O interstitial in an amorphous Ga-Zn mixed oxide (Ga:Zn = 5:1 by moles of metal) (charge 0, as a peroxide ion, with O bonded to Ga at 1.98 Å, Zn at 2.02 Å, and O bonded to Ga at 1.89 Å, Zn at 2.06 Å) was studied in DFT (r2SCAN) (remark: a learned potential made the glass), where its d(O–O) equals 1.469 Å, its highest harmonic LVM wavenumber of the defect in a rigid host equals 920 cm^-1 and its average net Bader charge on that O equals -0.71 e.